Simulation summary

* cubic magnesium vanadium oxide (Mg3VO4) in Pm-3m, Va_V[0] center, 32-atom supercell, elemental reference states: GGA-PBEsol energy of formation -1.2 eV
* Ta2CrC3 in P-3m1, neutral Cr vacancy, 48-atom cell, from the pure elements: SevenNet-l3i5 (machine-learned potential) energy of formation 3.0 eV
* L12 trinickel aluminide, C_i[0] center, 32-atom supercell, Ni-rich conditions: GGA-PBEsol energy of formation -0.5 eV
* tetragonal zirconium nickel germanide (Zr4NiGe) in I422, v_Ge[0] center, 24-atom supercell, elemental reference states: r²SCAN energy of formation 3.5 eV
* Hf4Ti2Al3C3 in C2/c, neutral C vacancy (site 1 of 2), 24-atom cell, from the pure elements: r²SCAN energy of formation 3.5 eV
* monoclinic ordered CdSe0.875Te0.125 in Pm, Te_Se[0] center (site 2 of 5), 32-atom supercell, elemental reference states: GGA-PBEsol energy of formation 0.4 eV
* orthorhombic palladium telluride (Pd5Te) in Cmmm, v_Pd[0] center (site 1 of 3), 36-atom supercell, Pd-rich conditions: GGA-PBEsol energy of formation 0.3 eV
* tetragonal lanthanum tin oxide (La3SnO2) in I4/mmm, v_La[0] center (4-fold site), 30-atom supercell, elemental reference states: GGA-PBEsol energy of formation 0.5 eV
* MgCd3S2Se2 in Amm2, neutral Se-on-S antisite (next to 4 Cd), 32-atom cell, from the pure elements: GGA-PBEsol energy of formation 0.2 eV
* rhombohedral Ga7AlAs7Sb in R3m, Al_i[0] center, 48-atom supercell, elemental reference states: r²SCAN+rVV10 (remark: doubtful: it includes the strain energy of another functional's geometry) energy of formation 2.3 eV
* tetragonal yttrium zirconium nitride (Y2ZrN3) in I4/mmm, O_i[0] center, 30-atom supercell, elemental reference states: SevenNet-l3i5 (machine-learned potential) energy of formation -2.0 eV
* orthorhombic tungsten molybdenum chromium carbide (W4Mo3CrC8) in Amm2, v_Mo[0] center (site 3 of 3), 32-atom supercell, elemental reference states: optB86b-vdW (remark: doubtful: it includes the strain energy of another functional's geometry) energy of formation 6.0 eV
* tetragonal Cs2ThBr5I in I4mm, I_Br[0] center (5-fold site), 36-atom supercell, elemental reference states: r²SCAN energy of formation 0.6 eV
* orthorhombic GST-124 (GeSb2Te4) in Pbam, Te_i[0] center, 28-atom supercell, elemental reference states: PET-OMAD-S (machine-learned potential) (remark: doubtful: it includes the strain energy of another functional's geometry) energy of formation 0.1 eV
* monoclinic Zr4GeP2 in P21/m, v_Zr[0] center (next to 4 P), 28-atom supercell, elemental reference states: PET-OMAD-S (machine-learned potential) energy of formation 3.7 eV
* Sb3O4Cl in P2/c, neutral H interstitial, 32-atom cell, from the pure elements: r²SCAN (remark: doubtful: a missing or small moment may come from starting with too little spin, or none) energy of formation 1.6 eV
* SrRh2P2 in I4/mmm, neutral Sr vacancy, 25-atom cell, from the pure elements: SevenNet-l3i5 (machine-learned potential) energy of formation 2.0 eV
* tetragonal CrPd12Bi3 intermetallic in P4/mmm, Pd_Bi[0] center (site 2 of 2), 32-atom supercell, elemental reference states: r²SCAN+rVV10 (remark: doubtful: it includes the strain energy of another functional's geometry) energy of formation 1.1 eV
* tetragonal calcium magnesium germanide (CaMgGe) in P4/nmm, Ge_i[0] center, 48-atom supercell, elemental reference states: MS0 (remark: doubtful: it includes the strain energy of another functional's geometry) energy of formation 1.7 eV
* tetragonal gold copper aluminum sulfide (AuCu2AlS4) in I-42m, v_Al[0] center, 32-atom supercell, elemental reference states: HSE (remark: doubtful: it includes the strain energy of another functional's geometry) energy of formation 5.6 eV
* tetragonal hafnium ruthenium germanide (Hf2RuGe2) in P4/mbm, v_Hf[0] center, 30-atom supercell, elemental reference states: HSE (remark: doubtful: it includes the strain energy of another functional's geometry) energy of formation 3.3 eV
* monoclinic tungsten titanium vanadium oxide (W2TiVO8) in P2/m, Va_O[0] center (next to 2 Ti and 1 W), 24-atom supercell, elemental reference states: OFR2 (remark: not the ground state; doubtful: it includes the strain energy of another functional's geometry) energy of formation 6.2 eV
* tetragonal indium aluminum arsenide (In5Al2As7) in I-4m2, v_As[0] center (site 3 of 4), 28-atom supercell, elemental reference states: HSE (remark: doubtful: it includes the strain energy of another functional's geometry) energy of formation 3.4 eV
* ScInN2 in Pmmm, neutral Li interstitial, 24-atom cell, from the pure elements: r²SCAN+D3(BJ) energy of formation 2.5 eV
* trigonal CoCuAl4 intermetallic in P3m1, v_Co[0] center, 24-atom supercell, elemental reference states: HSE (remark: doubtful: it includes the strain energy of another functional's geometry) energy of formation 1.6 eV
* orthorhombic Sc7Ge2Te2 in Imm2, Te_Ge[0] center, 33-atom supercell, elemental reference states: DFT-LDA (remark: doubtful: it includes the strain energy of another functional's geometry) energy of formation -0.4 eV
* Hf5TaRu6 in Immm, neutral Ru-on-Hf antisite (site 2 of 3), 24-atom cell, from the pure elements: MS0 (remark: doubtful: it includes the strain energy of another functional's geometry) energy of formation 2.9 eV
* Cs2TlTiCl6 in R-3, neutral Tl interstitial, 30-atom cell, from the pure elements: PET-OMat-S (machine-learned potential) energy of formation 1.1 eV
* Ti5In2Sb in I4/mmm, neutral Sb-on-Ti antisite (next to 4 In, 2 Sb and 6 Ti), 32-atom cell, from the pure elements: r²SCAN energy of formation 1.1 eV
* triclinic La8Ru3Pt2 intermetallic in P-1, La_Ru[0] center (7-fold site), 26-atom supercell, elemental reference states: r²SCAN energy of formation 0.8 eV
* monoclinic ordered Pt3Ge1.5Si0.5 in C2/m, Ge_Pt[0] center (next to 3 Ge, 5 Pt and 2 Si), 30-atom supercell, elemental reference states: GGA-PBEsol (remark: doubtful) energy of formation 1.5 eV
* tetragonal barium cerium zinc sulfide (BaCe2ZnS5) in I4/mcm, Ba_Ce[0] center, 36-atom supercell, elemental reference states: GGA-PBEsol energy of formation 0.2 eV